Simulation summary

| Crystal | Case | Functional | Remark | Minimum Ni–Cu separation [Å] | d_min(Ni-Ni) [Å] | Bader charge of the Ni solute [e] | Dilation normal to the GB plane relative to the clean GB [Å] |
|---|---|---|---|---|---|---|---|
| Ni impurity at the fcc Cu Σ9 (114)[1-10] symmetric tilt GB | substitutional solute on the Cu site, 3.69 atoms nm⁻² | DFT-r2SCAN | a lower structure may exist; the solute's site lies off the boundary plane | 2.42 | 2.53 | -0.09 | -0.03 |